{"formula": "interstitial H in non-crystalline In-Ga oxide of metal ratio In:Ga = 3:1", "case": "simulation cell of 180 atoms, sample ID 4", "xc": "HSE06", "remark": "a learned potential made the glass; the activation energy is too high, to judge by measurements", "long-range migration barrier from the deepest site (charge +1) [eV]": 1.14}
{"formula": "La-substituted wurtzite GaN (8.33% cation-site substitution)", "case": "(0001)-oriented film at +1% epitaxial strain, biaxial, one Ga₄₄La₄N₄₈ special quasirandom structure, uniform switching through the hexagonal layered (h-BN-type) phase", "xc": "HSE06 on r2SCAN+rVV10 geometries", "computed band gap (at the transition state) [eV]": 2.84}
{"formula": "Al(N(CH3)2)(Me-amd) adsorbed on Al/Co-terminated CoAl(110)", "case": "Me-amd: N,N'-dimethylacetamidinate", "xc": "optB88-vdW//rev-vdW-DF2", "remark": "the same calculation in rev-vdW-DF2 missed its lab check", "formation energy (against Al(s), CH4(g), NH3(g) and H2(g)) [eV]": 2.25}
{"formula": "bare TiN(100)", "case": "reaction RuO4 → RuO3* + O* at a full inhibitor layer of CF3COOH (bound by CF3COOH → C2O2F3* + ½ H2; 5.6 per nm²), 1.78 nm² cell", "xc": "r2SCAN+rVV10", "remark": "other bonds change too; the inhibitors move aside, over an unknown barrier", "reacting Ru-O distance at the transition state [Å]": 2.67, "reacting O-Ti distance at the transition state [Å]": 1.65}
{"formula": "SiCl₂CH₃(ads) on TiSi₂(021) (C49 structure, Si termination, a < c < b)", "xc": "optB88-vdW//rev-vdW-DF2", "remark": "the same calculation in rev-vdW-DF2 missed its lab check", "formation energy (against CH4(g), SiH4(g), HCl(g) and H2(g)) [eV]": -2.44}
{"formula": "In-Ga-O in the amorphous phase (In:Ga at. ratio 1:5)", "case": "Ga atom (neighbours O at 1.82, 1.86 and 1.95 Å; nearest metal Ga at 2.79 Å; 1.83 Å from the defect) with the most spin in its sphere at an O vacancy (charge +1; the missing O was bonded to 3 Ga; nearest metals Ga at 1.8 Å, Ga at 2.2 Å, Ga at 2.2 Å, Ga at 2.7 Å and Ga at 3.4 Å)", "xc": "LAK on r2SCAN geometries", "remark": "not checked against measurements; a learned potential made the glass; the isotropic part lacks core polarization; this form is never the stable one in HSE06", "isotropic ⁶⁹Ga hyperfine coupling [MHz]": 3293, "principal ⁶⁹Ga hyperfine value (smallest in size) [MHz]": 3213, "principal ⁶⁹Ga hyperfine value (middle in size) [MHz]": 3216, "principal ⁶⁹Ga hyperfine value (largest in size) [MHz]": 3450}
{"formula": "SnO₂:Cl (P42/mnm, 1.56% of O sites, [Cl] = 8.6×10²⁰ cm⁻³)", "case": "periodically arranged neutral dopants, cell fixed to the undoped r2SCAN one, site point group mm2, spin-orbit interaction omitted", "xc": "TASK on r2SCAN geometries", "remark": "the same calculation in HSE06 missed its lab check; another form is close in energy, and other methods may prefer it", "computed change in the band gap (undoped host with as many electrons in jellium) [eV]": -0.013, "rise of the absorption edge (undoped host with as many electrons in jellium) [eV]": 1.193, "optical effective mass (undoped host with as many electrons in jellium) [m_e]": 0.387, "unscreened plasma energy (undoped host with as many electrons in jellium) [eV]": 1.75}
{"formula": "amorphous Si₂N₂O surface terminated with 1.7 NH₂, 3.4 OH and 3.4 NH groups per nm²", "case": "reaction N-H* + PH2(tBu) → N-PH2* + isobutane (PH2(tBu) = (tert-butyl)phosphine), in-plane cell area 1.18 nm², pressure of the gas 10 Pa", "xc": "transition-state theory on ωB97M-V//r2SCAN+rVV10", "remark": "r2SCAN+rVV10 missed its lab check on sticking probabilities; its edge-sharing tetrahedra may be unusually reactive; one patch of a glass that a learned potential made; the slab has a lower form; with estimated vibrations", "log10 of the rate constant of the reaction from the adsorbed state in s⁻¹ (250 °C)": -20.5}
{"formula": "bare WC(0001), ending in W", "case": "reaction Hf(NMe2)4 → Hf(NMe2)3* + NMe2* (Hf(NMe2)4 = tetrakis(dimethylamido)hafnium), 0.88 nm² surface unit cell", "xc": "rev-vdW-DF2//r2SCAN+rVV10", "remark": "not checked against measurements", "reaction energy (from the separated reactants to the adsorbed products) [eV]": -2.92}
{"formula": "bare MgO(100)", "case": "etch step *OH + *OH → *O + H2O(g) (H2O forming from OH and a neighbouring OH; once the site has reacted with 2 HBr), 1.41 nm² cell", "xc": "HSE06-D3(BJ)//r2SCAN+rVV10", "remark": "not checked against measurements; may include halogens' moves to other cations; other bonds change too; the initial surface may have a lower form", "reaction energy (to the separated products, at the best site found) [eV]": 1.80}
{"formula": "bare Ru(0001) surface", "case": "reaction Ru(tmm)(CO)3 → Ru(tmm)(CO)2* + CO* (Ru(tmm)(CO)3 = tricarbonyl(trimethylenemethane)ruthenium) at a full inhibitor layer of thiophene (bound by thiophene → C4H4S*; 2.5 per nm²), in-plane cell area 1.57 nm², pressure of the gas 10 Pa", "xc": "transition-state theory on r2SCAN+rVV10", "remark": "not checked against measurements; an unconfirmed saddle; the product can fall back, so it assumes a further step that takes 1 s; with estimated vibrations", "log10 of the net rate per site in s⁻¹, ignoring competing reactions (150 °C)": 2.2, "log10 of the net rate per site in s⁻¹, ignoring competing reactions (250 °C)": 1.4, "log10 of the net rate per site in s⁻¹, ignoring competing reactions (350 °C)": -0.6}
{"formula": "gaseous V(NEtMe)4⁻", "case": "triplet, anion of: tetrakis(ethylmethylamido)vanadium", "xc": "ωB97X-D3(BJ)", "Hirshfeld charge on the V atom [e]": 0.40, "Hirshfeld charge on each ethylmethylamido ligand [e]": -0.35, "Hirshfeld spin population on the V atom": 1.78, "Hirshfeld spin population on each ethylmethylamido ligand": 0.06}
{"formula": "dissociation of gaseous Ir(CO)(NO) into Ir(NO) and CO", "xc": "CCSD(T)//ωB97X-D3(BJ)", "remark": "not checked against measurements; some of this molecule's thresholds have a large triples correction", "bond dissociation energy at 0 K [eV]": 2.40}
{"formula": "SiH3(NEt2) adsorbed on Si0.5Ge0.5(100)-(2×1), with one H on each dimer atom", "case": "undissociated, 0.82 molecules/nm²", "xc": "RPBE-D3//r2SCAN+rVV10", "remark": "not checked against measurements; one random arrangement of the alloy", "adsorption energy (negative if bound) [eV]": -0.41}
{"formula": "CsCl-type NiAl(110) with one surface Ni vacancy per cell", "case": "simulation cell covering 93 Å² of surface", "xc": "PBEsol + Boltzmann transport", "remark": "the same calculation in r2SCAN missed its lab check on pure metals", "diffuseness 1 - p of electron scattering (share of drift momentum lost, 0 if specular)": 0.365, "added resistivity times thickness per surface of a thick film (averaged over current directions) [μΩ cm nm]": 5.02, "added resistivity times thickness per surface of a thick film (current along [001]) [μΩ cm nm]": 5.04, "added resistivity times thickness per surface of a thick film (current along [1-10]) [μΩ cm nm]": 4.98, "diffuse-scattering cross-section per defect [Å²]": 16.0, "rise in resistivity times thickness over the clean surface's, scaled to one defect per nm² [μΩ cm nm]": 2.21}
{"formula": "m-hafnium dioxide", "case": "Ru substitutional on Hf, net spin moment: 1 μB for charge -3, 0 μB for charge -4, metastable defect configuration for charge -3", "xc": "r²SCAN", "remark": "one charge is never the lowest (negative U); such energies were too low in their lab check", "vertical photoionization energy (electron release from charge -4) [eV]": 2.26}